Computed values

Within r²SCAN+SOC, SrMn2Sb2 (space group P-3m1) (+1% biaxial strain in the (0001) plane) (remark: not the ground state) is found to have a density of states within about 0.2 eV of the Fermi energy of 0.520 states/eV per atom, a maximum atom-resolved spin moment of 4.085 Bohr magnetons and a magnitude of the largest atomic orbital magnetic moment of 0.020 Bohr magnetons. Within LDA+U, VFeF6 (space group Fm-3m, cubic) (remark: not the ground state; doubtful: the cells may be in different spin or electronic states, so their differences needn't come from the stated change) is found to have a density of states within about 0.2 eV of the Fermi energy of 1.465 states/eV per atom and a spin polarization around the Fermi energy of 34.06 %. PdNiFe2 (space group Cmmm, orthorhombic) was studied in PBEsol+SOC, where its density of states within about 0.2 eV of the Fermi energy equals 0.619 states/eV per atom, its maximum atom-resolved spin moment equals 2.713 Bohr magnetons and its magnitude of the largest atomic orbital magnetic moment equals 0.060 Bohr magnetons. Within r²SCAN, In4NAs3 (space group Amm2) (-0.75% biaxial strain in the (001) plane) is found to have a density of states within about 0.2 eV of the Fermi energy of 0.124 states/eV per atom, an elastic strain energy of 0.657 meV/atom and a mean biaxial stress (tension positive) of -0.578 GPa. Within r²SCAN, LuPd2Ge2 (space group I4/mmm) is found to have a density of states within about 0.2 eV of the Fermi energy of 0.469 states/eV per atom, a directionally averaged bare plasma frequency of 5.590 eV, an unscreened plasma energy in the basal plane of 4.696 eV, a free-carrier plasma energy in the c direction of 7.047 eV, a directionally averaged resistivity–mean free path product of 11.39 10⁻¹⁶ Ω m² and a ρλ figure of merit for basal-plane transport of 15.21 10⁻¹⁶ Ω m². Within optB86b-vdW, Ga2Ir3Sr (space group P6/mmm, hexagonal) (remark: doubtful) is found to have a density of states within about 0.2 eV of the Fermi energy of 0.524 states/eV per atom. InTi2C MAX phase (+2.4% equibiaxial strain in (10-10)) was studied in rMS-RPBEl, where its density of states within about 0.2 eV of the Fermi energy equals 0.309 states/eV per atom. Within GGA-PBEsol, W5Mo2 (space group R-3m, rhombohedral) (lattice parameters set to Ta2W5 values) is found to have a density of states within about 0.2 eV of the Fermi energy of 0.519 states/eV per atom. CoTa2 (space group I4/mcm, tetragonal) was studied in GGA-PBEsol, where its density of states within about 0.2 eV of the Fermi energy equals 0.830 states/eV per atom. Bi2In2PdAg (space group F222, orthorhombic) was studied in HSE, where its density of states within about 0.2 eV of the Fermi energy equals 0.392 states/eV per atom. Within r²SCAN, Li2Al (space group Cmcm) is found to have a density of states within about 0.2 eV of the Fermi energy of 0.236 states/eV per atom. Within HSE12s, La2Pd2PBiO2 (space group P4mm, tetragonal) (under 2.5 GPa) is found to have a density of states within about 0.2 eV of the Fermi energy of 0.347 states/eV per atom.